Calculated properties

formula & symmetry & case & functional & remark & result \\
\hline
β-Ga$_2$O$_3$ & C2/m & S-for-O substitution complexed with a Be-for-Ga substitution, charge 0, spin 1/2, on the Ga site with 4 O at a mean 1.84 Å and the O site with 3 Ga at a mean 1.91 Å, about Cs symmetry, nucleus: Be with 3 O at 1.61 to 1.62 Å and 1 S at 2.17 Å, part of the defect, 2.17 Å from the atom with the most spin & hybrid DFT (HSE06) & this charge is never the stable one & isotropic ⁹Be hyperfine coupling a 1.71 MHz; axial ⁹Be hyperfine coupling b (A∥ = a + 2b) -0.64 MHz; quadrupole coupling eQVzz/h of ⁹Be 1.42 MHz; field-gradient asymmetry η 0.04; net spin on the atom (in its Voronoi cell) 0.006 electrons; net s spin on the atom (in its PAW sphere) -0.001 electrons \\
3C-SiC & F-43m & Cu on Si's site, 3C polytype, charge -1, spin 1, about C3v symmetry, nucleus: Si with 4 C at 1.86 to 1.90 Å, 3.06 Å from the atom with the most spin, mean of 6 alike & PBEsol on HSE06 geometries & the isotropic part lacks core polarization & isotropic ²⁹Si hyperfine coupling a 2.36 MHz; axial ²⁹Si hyperfine coupling b (A∥ = a + 2b) -0.61 MHz \\
gaseous BH2Et & - & name: ethylborane & G0W0@ωB97X-D3(BJ)//ωB97X-D3(BJ) & not checked against measurements & binding energy of occupied level 8 (counted from the highest, with levels of like energy grouped) 20.9 eV; binding energy of occupied level 9 (counted from the highest, with levels of like energy grouped) 24.4 eV \\
TiTaN2 & I41/amd & Cd on Ta's site, an ordered alloy & PBEsol on r2SCAN geometries & not checked against measurements & solution energy (against bulk Cd and bulk Ta) 4.21 eV \\
perovskite BaZrO3 with 2 N for O and 1 O vacancy in 8 formula units & - & lowest arrangement found, stress-free, space group Pm, pseudocubic axes a ≤ b ≤ c & DFT (PBEsol) & the same calculation in PBEsol on the r2SCAN+rVV10 structure missed its lab check; its symmetry isn't settled & optical permittivity along a 5.08; optical permittivity along b 5.28; optical permittivity along c 5.24 \\
amorphous indium-gallium oxide (1:1 In:Ga) & - & O atom (bonded to 3 In and 1 Ga; 3.14 Å from the defect) at an O vacancy (charge 0; the missing O was bonded to 3 In and 1 Ga; nearest metals In at 1.7 Å, In at 2.0 Å, In at 2.4 Å, Ga at 2.4 Å and Ga at 3.4 Å) & HSE06 on r2SCAN geometries & such values missed their lab check; a learned potential made the glass; the sign means little, as η is near 1 & quadrupole coupling C_Q of ¹⁷O -3.57 MHz \\
amorphous gallium-zinc oxide (2:1 Ga:Zn) & - & Zn atom (bonded to 4 O; to 5 O without the defect; 2.34 Å from the defect) at an O vacancy (charge 0; the missing O was bonded to 2 Ga and 1 Zn; nearest metals Ga at 1.4 Å, Ga at 1.7 Å, Zn at 2.3 Å, Ga at 3.1 Å and Ga at 3.1 Å) & HSE06 on r2SCAN geometries & such values missed their lab check; a learned potential made the glass & quadrupole coupling C_Q of ⁶⁷Zn 20.4 MHz \\
Ti_i (within the layer) in free-standing single-layer TiS$_3$ & - & - & r2SCAN+rVV10 & depends on the cell's size; a carrier spreads over the cell; the same atoms are lower as another defect; not checked against measurements & formation energy when neutral (from hcp Ti) -0.55 eV; formation energy when neutral (Ti-rich) -0.55 eV; formation energy when neutral (S-rich) 3.92 eV \\